Crystal & Symmetry & System & Theory & Remark & Result \\
\hline
Cu & Fm-3m, #225 & free-standing 3.03 nm thick (110) film, 24-atomic-layer film with current flowing along [001] at 300 K & r²SCAN & not checked against measurements & ballistic conductance normalised to width 36.0 G₀/nm; G_ballistic/A 0.919 ×10¹⁵ S/m²; conductance per unit cross section relative to bulk in the ballistic limit 0.830; bulk-normalized conductivity (CRTA, same τ as bulk) 0.753 \\
Ir & Fm-3m, #225 & free-standing 0.39 nm thick (100) film, 2-atomic-layer film with current flowing along [011] at 300 K & r²SCAN & not checked against measurements; the relaxation wasn't fully converged; magnetic here, unlike the bulk, perhaps spuriously; functionals differ widely on its moments & ballistic conductance normalised to width 10.1 G₀/nm; G_ballistic/A 2.04 ×10¹⁵ S/m²; conductance per unit cross section relative to bulk in the ballistic limit 1.02; bulk-normalized conductivity (CRTA, same τ as bulk) 0.752; ratio of majority-spin to total ballistic conductance 42 % \\
RuAl & Pm-3m, #221 & free-standing 0.63 nm thick (110) film, 3 layers of atoms, upper face decorated with ordered oxygen adatoms (7.9 nm⁻²), J ∥ [001], T = 300 K & r²SCAN & not checked against measurements; magnetic here, unlike the bulk, perhaps spuriously; functionals differ widely on its moments & ballistic-limit G/W (chemical potential shift Δμ = -0.2 eV) 9.84 G₀/nm; ballistic-limit G/W (chemical potential shift Δμ = -0.1 eV) 8.59 G₀/nm; ballistic-limit G/W (chemical potential shift Δμ = +0.1 eV) 8.37 G₀/nm; ballistic-limit G/W (chemical potential shift Δμ = +0.2 eV) 7.41 G₀/nm \\
MoP & P-6m2, #187 & free-standing 3.98 nm thick (0001) film, conduction along [11-20] at 300 K, 25 layers of atoms, each face ending in molybdenum & RPBE on rescaled r²SCAN geometries & not checked against measurements & ballistic-limit G/W (chemical potential shift Δμ = -0.2 eV) 29.5 G₀/nm; ballistic-limit G/W (chemical potential shift Δμ = -0.1 eV) 30.6 G₀/nm; ballistic-limit G/W (chemical potential shift Δμ = +0.1 eV) 28.8 G₀/nm; ballistic-limit G/W (chemical potential shift Δμ = +0.2 eV) 28.0 G₀/nm \\